r2SCAN+rVV10 predicts that Al-doped m-ZrO2 (P21/c), 6.25 cat% Al, with 1.56% compensating O vacancies (in-plane cell vectors of the polar phase's (111) plane scaled by +3% biaxial strain, own orientation of lowest energy, one special quasi-random Zr30Al2O63 cell) has an effective coordination number around Al of 4.8, a mean bond length at Al sites of 1.897 angstrom, an effective coordination number around Zr of 6.6, a mean bond length at Zr sites of 2.137 angstrom, an effective coordination number around O of 3.3 and a mean bond length at O sites of 2.118 angstrom. r2SCAN+rVV10 gives layered hexagonal AlN doped with 29.2 cat% Sc, held flat (zero stress, one Al34Sc14N48 special quasirandom structure (SQS)) an effective coordination number around Al of 4.6, a mean bond length at Al sites of 1.971 angstrom, an effective coordination number around Sc of 4.9, a mean bond length at Sc sites of 2.106 angstrom, an effective coordination number around N of 4.6 and a mean bond length at N sites of 2.004 angstrom. r2SCAN+rVV10 gives monoclinic (P21/c) HfO2 with Al on 12.5% of the cation sites and compensating vacancies on 3.12% of the O sites, with the dopants clustered on neighbouring sites (no applied stress or strain, modeled with a Hf28Al4O62 cell) an effective coordination number around Al of 5.1, a mean bond length at Al sites of 1.907 angstrom, an effective coordination number around Hf of 6.5, a mean bond length at Hf sites of 2.115 angstrom, an effective coordination number around O of 3.3 and a mean bond length at O sites of 2.087 angstrom. r2SCAN+rVV10 gives wurtzite AlN with Gd on 33.3% of the cation sites ((0001) film at 0% biaxial strain, one quasi-random Al32Gd16N48 cell) an effective coordination number around Al of 3.9, a mean bond length at Al sites of 1.924 angstrom, an effective coordination number around Gd of 4.0, a mean bond length at Gd sites of 2.259 angstrom, an effective coordination number around N of 3.3 and a mean bond length at N sites of 1.966 angstrom. r2SCAN+rVV10 gives wurtzite AlN with La on 8.33% of the cation sites ((0001) film at -3% biaxial strain, one quasi-random Al44La4N48 cell) an effective coordination number around Al of 4.0, a mean bond length at Al sites of 1.878 angstrom, an effective coordination number around La of 4.0, a mean bond length at La sites of 2.280 angstrom, an effective coordination number around N of 3.7 and a mean bond length at N sites of 1.881 angstrom. r2SCAN+rVV10 predicts that rock salt AlN with compensating vacancies on 2.08% of the cation sites and compensating vacancies on 2.08% of the N sites (no applied stress or strain, modeled with an Al47N47 cell) has an effective coordination number around Al of 5.8, a mean bond length at Al sites of 2.010 angstrom, an effective coordination number around N of 5.8 and a mean bond length at N sites of 2.011 angstrom. r2SCAN+rVV10 predicts that wurtzite Al0.67Sc0.33N doped with 16.7% In on the cation sites (zero stress, one Al24Sc16In8N48 special quasirandom structure (SQS)) has an effective coordination number around Al of 4.0, a mean bond length at Al sites of 1.912 angstrom, an effective coordination number around Sc of 4.0, a mean bond length at Sc sites of 2.085 angstrom, an effective coordination number around In of 4.0 and a mean bond length at In sites of 2.140 angstrom. r2SCAN+rVV10 gives wurtzite Al0.75Sc0.25N doped with 8.33% Lu on the cation sites (zero stress, one Al32Sc12Lu4N48 special quasirandom structure (SQS)) an effective coordination number around Al of 4.0, a mean bond length at Al sites of 1.908 angstrom, an effective coordination number around Lu of 4.0, a mean bond length at Lu sites of 2.150 angstrom, an effective coordination number around Sc of 4.0 and a mean bond length at Sc sites of 2.083 angstrom.